Computed values

Formula; Space group; Functional; Difference in reflectivity between polarization directions at a wavelength of 1064 nm [points]
Ag1 Al1 Cd1 Cu1 Se4; I-4, no. 82; r2SCAN+rVV10; 33
Cu1 F1 P1 Sr1; P4/nmm, no. 129; r2SCAN+rVV10; 72
Mg3 N7 Zr4; I4/mmm, no. 139; r2SCAN+rVV10; 74
Na3SnBi2; Cmcm; r2SCAN+rVV10; 43
C4 K3 S1; R-3m, no. 166; r2SCAN+rVV10; 72